{"compound": "a-In–Ga–Zn–O with cation ratio In:Ga:Zn = 1:3:6", "system": "O atom (bonded to 1 Ga and 2 Zn; 2.66 Å from the defect) at interstitial H (charge -1; as H on metal; nearest metals Zn at 1.7 Å, Zn at 1.7 Å, Ga at 2.6 Å, Zn at 2.7 Å and Ga at 3.0 Å)", "method": "r²SCAN", "remark": "such values missed their lab check; a learned potential made the glass; usually not the lowest form at this charge", "quadrupole coupling C_Q of ¹⁷O [MHz]": 4.88, "field-gradient asymmetry η": 0.61}
{"compound": "InGaZnO4 in the amorphous phase", "system": "O atom (bonded to 3 Ga; to 2 Ga and 1 Zn without the defect; 1.88 Å from the defect) at an O vacancy (charge 0; the missing O was bonded to 2 Ga and 1 Zn; nearest metals Ga at 1.1 Å, Zn at 2.1 Å, Ga at 2.8 Å, Ga at 3.0 Å and Ga at 3.2 Å)", "method": "r²SCAN", "remark": "such values missed their lab check; a learned potential made the glass; the sign means little, as η is near 1", "quadrupole coupling C_Q of ¹⁷O [MHz]": 5.27, "field-gradient asymmetry η": 0.90}
{"compound": "a-In–Ga–Zn–O with cation ratio In:Ga:Zn = 5:1:6", "system": "O atom (bonded to 3 In and 2 Zn; to 3 In and 1 Zn without the defect; 2.37 Å from the defect) at an O vacancy (charge 0; the missing O was bonded to 2 In and 2 Zn; nearest metals Zn at 2.1 Å, In at 2.3 Å, Zn at 2.3 Å, In at 2.5 Å and Zn at 2.9 Å)", "method": "LAK on r2SCAN geometries", "remark": "such values missed their lab check; a learned potential made the glass; it may ionize in a larger cell", "quadrupole coupling C_Q of ¹⁷O [MHz]": 2.04}
{"compound": "a-In–Ga–Zn–O with cation ratio In:Ga:Zn = 2:2:1", "system": "O atom (bonded to 4 In; 3.94 Å from the defect) at interstitial H (charge -1; as a hydroxyl; nearest metals Zn at 2.6 Å, In at 2.7 Å, In at 2.8 Å, In at 3.0 Å and Ga at 3.2 Å)", "method": "HSE06 on r2SCAN geometries", "remark": "such values missed their lab check; a learned potential made the glass; metals trap two of the electrons, and in HSE06 such forms are almost never as stable as charge +1; includes a lasting rearrangement of the glass", "quadrupole coupling C_Q of ¹⁷O [MHz]": -3.36}